compound, case, theory, remark, result
reaction Ru(Me-amd)* → Ru* + Me-amd* on Ru(10-15), "Me-amd: N,N'-dimethylacetamidinate", r2SCAN+rVV10//rev-vdW-DF2, this method puts whole depositions too far uphill, reaction energy for separately adsorbed reactants and products -0.18 eV
the reaction Al(N(CH3)2)2* → Al(N(CH3)2)* + N(CH3)2* on Al-terminated RuAl(100), -, RPBE//rev-vdW-DF2, this method puts whole depositions too far uphill, reaction energy for separately adsorbed reactants and products 0.42 eV
amorphous MoO3 with 4.1 OH per nm² (a model of molybdenum's native oxide), "reaction Ru(chd)(CO)3 → C9H7O3Ru* + H* (by C-H scission; Ru(chd)(CO)3 = tricarbonyl(1,3-cyclohexadiene)ruthenium), 1.46 nm² cell", optB88-vdW//r2SCAN+rVV10, not checked against measurements; one patch of a glass that a learned potential made, ΔE_rxn (separated reactants → adsorbed products) -0.62 eV
Cu(111) (clean surface), "reaction Hf(NMe2)4 → Hf(NMe2)3* + NMe2* (Hf(NMe2)4 = tetrakis(dimethylamido)hafnium) at a full inhibitor layer of thiophene (bound by thiophene → C4H3S* + ½ H2; 4.7 per nm²), less one molecule per cell,, 1.48 nm² cell", r2SCAN+rVV10, "not checked against measurements; a surface atom is drawn up, over an unknown barrier; the inhibitors move aside, over an unknown barrier", ΔE_rxn (separated reactants → adsorbed products) 1.06 eV
step in which adsorbed IrF6 and adsorbed Zn react to give adsorbed IrF5 and adsorbed ZnF on Ir(111), -, RPBE//rev-vdW-DF2, this method puts whole depositions too far uphill, reaction energy for separately adsorbed reactants and products -1.28 eV
amorphous Ta2O5 with 4.7 OH per nm², "reaction Hf(NEtMe)4 → Hf(NEtMe)3* + NEtMe* (Hf(NEtMe)4 = tetrakis(ethylmethylamido)hafnium), 1.27 nm² cell", optB88-vdW//r2SCAN+rVV10, not checked against measurements; one patch of a glass that a learned potential made; other bonds change too; the slab has a lower form, "reaction energy with the products still adsorbed and the surface annealed, referenced to the separated reactants -1.96 eV"
"α-Al2O3(0001) (hydroxylated, 15.3 μ-OH nm⁻²)", "etch step *Al + *OH + HCl(g) + H2O(g) → *Al-Cl + H2O(g) + H2O(g) (HCl turning OH into H2O, with H2O as the proton's relay), 1.37 nm² cell", HSE06-D3(BJ)//r2SCAN+rVV10, not checked against measurements, "net reaction energy including product desorption, relative to the separated reactants 0.19 eV; final-state energy before desorption, relative to the separated reactants -0.86 eV; energy required to desorb both product molecules into the gas phase 1.05 eV"
the reaction AlH(CH3)Br* → Al(CH3)Br* + H* on Al-terminated Al3Ta(110), -, optB88-vdW//rev-vdW-DF2, this method puts whole depositions too far uphill, reaction energy for separately adsorbed reactants and products 0.66 eV
H transfer from adsorbed acac to the Rh(111) surface to form adsorbed CH3C(O)CHC(CH2)O, acac: acetylacetonate, optB88-vdW//rev-vdW-DF2, not checked against measurements, reaction energy for separately adsorbed reactants and products -0.25 eV
Co(CH2CHCH2)(CO)(ads) → Co(CO)(ads) + CH2CHCH2(ads) on mixed-terminated (Al/Co) CoAl(110), -, r2SCAN+rVV10//rev-vdW-DF2, this method puts whole depositions too far uphill; the energy of spin polarization is rev-vdW-DF2's; the slab's lower magnetic state isn't used, reaction energy for separately adsorbed reactants and products 0.48 eV
bond scission of adsorbed BHBr that gives BBr* and H* on molybdenum (321), -, RPBE//rev-vdW-DF2, not checked against measurements, reaction energy for separately adsorbed reactants and products -0.82 eV
amorphous SiO2 with a surface OH concentration of 4.1 per nm², "reaction O-H* + O-ZnMe* → (O)2Zn* + CH4 (later ligand exchange; following O-H* + ZnMe2 → O-ZnMe* + CH4; the grafted Zn is bonded to one O of the surface), 1.45 nm² cell", RPBE//r2SCAN+rVV10, not checked against measurements; may be largely strain; one patch of a glass that a learned potential made, ΔE_rxn (separated products) -0.23 eV; energy change of reaction up to the adsorbed products 0.01 eV; desorption energy of the gas-phase product -0.24 eV
"surface reaction CH3CH2CH2_ads → CH3CHCH2_ads + H_ads on Al3Sc(111), Al/Sc termination", -, RPBE//rev-vdW-DF2, not checked against measurements, reaction energy for separately adsorbed reactants and products 0.30 eV
amorphous Si3N4 with 4.3 NH2 and 4.3 NH per 100 Å² of surface, "reaction N-H* + MoCl5 → N-MoCl4* + HCl at a full inhibitor layer of acetic acid (bound by AcOH + NH2* → C2H3O2* + NH3; 4.3 per nm²), less one molecule per cell,, 1.16 nm² cell", r2SCAN+rVV10, not checked against measurements; its edge-sharing tetrahedra may be unusually reactive; one patch of a glass that a learned potential made; the by-product is still bonded; the slab has a lower form, energy of reaction for forming the intermediate from isolated reactants (by-product not yet released) -1.32 eV
"cleavage of hydrogen from surface-bound CH2N, with HCN and H both staying adsorbed, on C54-TiSi2(111) terminated by silicon", -, RPBE//rev-vdW-DF2, not checked against measurements, reaction energy for separately adsorbed reactants and products 0.32 eV
the reaction SiCl2N(CH3)2* → N(CH3)2* + SiCl2* on Si-terminated TaSi2(10-12), -, RPBE//rev-vdW-DF2, not checked against measurements, reaction energy for separately adsorbed reactants and products 0.28 eV
the reaction SiHCH3* → CH3* + SiH* on W(110), -, RPBE//rev-vdW-DF2, not checked against measurements, reaction energy for separately adsorbed reactants and products 0.19 eV
Si(110):H with one Si–H bond per top-layer atom, "reaction SiH4 → SiH3* + H* (opening one of the surface's Si-Si bonds), 1.25 nm² cell", r2SCAN+rVV10, not checked against measurements, ΔE_rxn (separated reactants → adsorbed products) 0.90 eV
the reaction Ta(NH)* → TaN* + H* on N-terminated ε-TaN(10-11), -, rev-vdW-DF2, this method puts whole depositions too far uphill, reaction energy for separately adsorbed reactants and products -0.81 eV
a-SiC:H with 42 at.% H (modeled as Si40C44H60), "reaction Si-CH3 + H2O → Si-OH + CH4 of one molecule with one Si-CH3 bond, at one 1.88 Å bond picked as typical, with the attacked Si bonded to 4 C, and the leaving C to 3 H and 1 Si at angles of 106°, 108° and 120° to the bond", r2SCAN+rVV10, this method missed its lab check on reaction energies; the glass is a bond-switching model, "ΔE_rxn (vs. free molecule + empty glass, by-product removed to the gas phase, negative = favourable) -1.25 eV"
the reaction cyclo[C(CH2CH3)(SiH3)CHCHCHCH]* → cyclo[C(CH2CH3)(SiH2)CHCHCHCH]* + H* on Si-terminated NiSi2(111), -, optB88-vdW//rev-vdW-DF2, not checked against measurements, reaction energy for separately adsorbed reactants and products -0.69 eV
Ni(CH3CH(CH3)NC(CH3)NC(CH3)CH3)* → Ni* + CH3CH(CH3)NC(CH3)NC(CH3)CH3* on NiAl(110) (mixed Al/Ni termination), -, optB88-vdW//rev-vdW-DF2, this method puts whole depositions too far uphill, reaction energy for separately adsorbed reactants and products 0.33 eV
"otherwise H-covered Ge(001)-2×1, strained by +1.5% in its plane", "reaction Cl* + H* → HCl(g) (recombinative desorption) at the two atoms of one dimer (Ge-Cl and Ge-H), 2.64 nm² cell", HSE06-D3(BJ)//r2SCAN+rVV10, not checked against measurements, ΔE_rxn (separated products) 2.08 eV
the reaction MoO(OH)* → MoO2* + H* on Mo/Si-terminated tetragonal MoSi2(110), -, optB88-vdW//rev-vdW-DF2, this method puts whole depositions too far uphill, reaction energy for separately adsorbed reactants and products -0.13 eV